(111)-oriented BaTiO3/CaTiO3 perovskite superlattice, 3/1 cation-layer repeat, stress σ = 0, SG P1, axes a_pc ≤ b_pc ≤ c_pc by PBEsol on r²SCAN+rVV10 geometries (remark: this method missed its lab check) → ε_∞,aa 6.20, bb component of the electronic dielectric tensor 6.17, electronic (ion-clamped) permittivity along c 5.51
HCOOH* dissociation into HCO* and OH* on Cl-precovered Ru(0001) (5.9 Cl/nm²), in-plane cell area 1.02 nm² by rev-vdW-DF2 (remark: this method missed its lab check on clean surfaces' barriers; the barrier may be too high, as the path starts above the reactants' lowest state) → transition-state energy relative to the adsorbed reactant 0.90 eV, E_a,rev (from separately adsorbed products) 0.79 eV, transition-state energy relative to that on the clean surface, both referenced to the gas phase 0.64 eV
wurtzite GaN, beryllium atom occupying a gallium lattice site (Be_Ga), charge 0, spin 1/2, about C3v symmetry, nucleus: Ga with 4 N at 1.94 to 1.95 Å, 4.37 Å from the atom with the most spin, mean of 6 alike by HSE (remark: the isotropic part lacks core polarization) → principal value of A(⁶⁹Ga) closest to zero -4.49 MHz, ⁶⁹Ga A-tensor eigenvalue of intermediate magnitude -6.66 MHz, principal value of A(⁶⁹Ga) with the greatest magnitude -6.99 MHz
gas-phase oxidative addition Rh(EtCp) + CH4 → RhH(EtCp)(CH3) by ωB97M-V//ωB97X-D3(BJ) → Eckart transmission coefficient at 100 °C for the highest-energy transition state of the singlet path 1.3, Eckart transmission coefficient at 200 °C for the highest-energy transition state of the singlet path 1.2, Eckart transmission coefficient at 300 °C for the highest-energy transition state of the singlet path 1.1, Eckart transmission coefficient at 400 °C for the highest-energy transition state of the singlet path 1.1
the aqueous cleavage of the Hf-N bond of Hf(OH)3-NHHf(OH)3 (a cluster model of the oxidised surface of a nitride of Hf) by H3PO4, 3 further explicit waters, etchant at 1 mol/L, a path on which the metal first binds the new group by PBE0-D3(BJ)/SMD//B3LYP-D4 (remark: this method missed its lab check; the change with temperature is unreliable; another path, with a much lower barrier, may be taken instead; rough, as its top isn't a saddle; the metal has fewer neighbors than in many solids, so may react far more easily than its film; the metal may hold too few waters; ωB97M-V's barriers on metals are below measured ones; forms with a further bridge, which can be much lower, were left out) → log10 of the pseudo-first-order Eyring rate constant per bond in s⁻¹ at 80 °C and 1 mol/L etchant 4.4, log10 of the pseudo-first-order Eyring rate constant per bond in s⁻¹ at 160 °C and 1 mol/L etchant 6.3
ordered Hf0.5Zr0.5O2 (No. 7), complex of a titanium atom occupying a hafnium lattice site and an yttrium atom occupying a hafnium lattice site (Ti_Hf–Y_Hf), polar orthorhombic phase, Hf and Zr in alternate (001) planes, charge 0, spin 1/2, about C1 symmetry, nucleus: O with 2 Hf at 2.06 to 2.13 Å and 1 Zr at 2.18 Å, 2.7 Å from the atom with the most spin by HSE (remark: a lower, rearranged state exists) → p-projected spin magnetization within the atom's PAW sphere 0.032 electrons
amorphous In-Ga-Zn oxide (In:Ga:Zn = 3:1:1), O atom (of a hydroxyl; neighbours In at 2.23 Å (which has 6 O), In at 2.24 Å (6 O), Zn at 2.34 Å (6 O); H at 0.974 Å; 0.97 Å from the defect) at interstitial H (charge +1; as a hydroxyl; nearest metals In at 2.4 Å, Zn at 2.5 Å, Zn at 2.6 Å, In at 2.6 Å and In at 2.6 Å), 1 eV broadening, energy scale calibrated to ZnO's measured peak by LAK with a full core hole on r²SCAN geometries (remark: such values missed their lab check; a learned potential made the glass) → E_onset (O K-edge, σ = 0.25 Mb) 533.16 eV, E_centroid (O K-edge XAS, 528–548 eV) 539.30 eV, O K-edge NEXAFS peak position (1st of 2) 534.9 eV, O K-edge XAS peak position (peak 2 of 2) 539.9 eV
NbSi2 (No. 180), iron atom occupying a niobium lattice site (Fe_Nb) by RPBE on r²SCAN geometries (remark: not checked against measurements) → heat of solution of iron (references: bulk Fe and bulk Nb) 1.87 eV
(101) surface of α-cristobalite SiO2 with 4.9 Q³ silanols/nm², band of the rock of CH3 bonded to Ga (mixed with the motion of the slab's own bonds; 4 modes per cell) at the reacting site after the step O-SiMe3* + GaMe3 → O-GaMe2* + SiMe4 (earlier: SiMe3(NMe2) binds at O-H and loses NMe2 as HNMe2), in-plane cell area of 1.6 nm² by GGA-PBEsol (remark: such values missed their lab check in r2SCAN+rVV10; the product may have lower forms; less sure, as it couples to atoms that were held) → intensity-weighted harmonic frequency ΣI_iω_i/ΣI_i 718 1/cm
baddeleyite-type HfO2, complex of a missing oxygen atom and a hydrogen interstitial (v_O–H_i), O site with 3 Hf ligands, mean bond length 2.08 Å, net spin moment 0 μB when the charge is +1 and 1 μB when it is 0 by HISS (remark: one charge is never the lowest (negative U); the host also self-traps holes; such values missed their lab check) → vertical transition energy for radiative hole capture, initial charge state 0 5.00 eV
In-Zn-O in the amorphous phase (In:Zn at. ratio 2:1), O atom (bonded to 4 In; 2.64 Å from the defect) at an O vacancy holding one H (charge +1; as H on metal; the missing O was bonded to 3 In and 1 Zn; nearest metals Zn at 2.0 Å, In at 2.1 Å, In at 2.2 Å, In at 2.8 Å and In at 3.5 Å) by HSE06 on r²SCAN geometries (remark: such values missed their lab check; a learned potential made the glass; the sign means little, as η is near 1) → ¹⁷O QCC (C_Q) -2.47 MHz
In-Zn-O in the amorphous phase (In:Zn at. ratio 1:5), O atom (bonded to 1 In and 3 Zn; 3.51 Å from the defect) at an O vacancy holding one H (charge +1; as H on metal; the missing O was bonded to 2 In and 1 Zn; nearest metals Zn at 2.0 Å, In at 2.1 Å, In at 2.5 Å, Zn at 2.8 Å and Zn at 3.2 Å) by r²SCAN (remark: not checked against measurements; a learned potential made the glass; without the cell's charged background, about 0.2 eV higher per unit of positive charge; with the core hole its sign may differ) → O 1s BE shift (initial state only) vs. mean O BE of the defect-free film 0.10 eV, change in the atom's initial-state O 1s binding energy on introducing the defect 0.03 eV
Ga-Zn-O in the amorphous phase (Ga:Zn at. ratio 2:1), O atom (of a hydroxyl; neighbours Zn at 1.91 Å (which has 4 O), Ga at 2.03 Å (5 O); H at 0.974 Å; 0.97 Å from the defect) at interstitial H (charge +1; as a hydroxyl; nearest metals Zn at 2.4 Å, Zn at 2.5 Å, Ga at 2.6 Å, Zn at 2.7 Å and Ga at 3.0 Å), spectrum broadened by 1 eV, photon energies calibrated using the experimental ZnO peak by r²SCAN with a full core hole (remark: such values missed their lab check; a learned potential made the glass; includes a lasting rearrangement of the glass) → E_onset (O K-edge, σ = 0.25 Mb) 533.50 eV, E_centroid (O K-edge XAS, 528–548 eV) 539.42 eV, O K-edge NEXAFS peak position (1st of 2) 536.8 eV, O K-edge XAS peak position (peak 2 of 2) 543.4 eV
amorphous In-Ga oxide (In:Ga = 1:5), nearest metal to an H on metal at an O vacancy holding two H (charge 0) by LAK on r²SCAN geometries (remark: such values missed their lab check; a learned potential made the glass; some sites include a lasting rearrangement of the glass) → site-averaged magnitude of the ⁷¹Ga NMR quadrupolar coupling C_Q (16 such Ga sites) 22.2 MHz, smallest magnitude of the ⁷¹Ga quadrupole coupling constant C_Q over 16 sites where the metal is Ga 10.6 MHz, absolute ⁷¹Ga C_Q (highest of 16 sites where that metal is Ga) 34.3 MHz, standard deviation (1σ) of the magnitude of the ⁷¹Ga quadrupolar coupling constant C_Q over 16 sites where that atom is Ga 7.4 MHz, average magnitude of ⁷¹Ga C_Q in GaO_3H_1 environments (5 sites) 23.5 MHz, average magnitude of ⁷¹Ga C_Q in GaO_4H_1 environments (10 sites) 20.6 MHz
SiH(CH3)2(NH2) + NH3 → SiH(CH3)(NH2)2 + CH4 (gas-phase protonolysis) by ωB97X-D3(BJ) → d(Si-C) for the reacting bond of reactant 1 1.87 Å, Mayer bond order in reactant 1 of the Si–C bond involved in the reaction 1.12, Si Hirshfeld charge (first reactant) 0.39 e, d(H–N) of the reacting bond in the second reactant 1.01 Å, Mayer's bond order for the reacting hydrogen-nitrogen bond in the second-listed reactant 1.00
cubic Y2O3 (No. 206), complex of a nitrogen atom occupying an oxygen lattice site and a hydrogen interstitial (N_O–H_i), charge +1, spin 1/2, about C1 symmetry, nucleus: Y with 5 O at 2.19 to 2.29 Å, 1 H at 2.43 Å and 1 N at 2.44 Å, 2.44 Å from the atom with the most spin by PBEsol on HSE06 geometries (remark: this charge is never the stable one) → ∫(ρ↑ − ρ↓) dV over the atom's Voronoi cell 0.023 electrons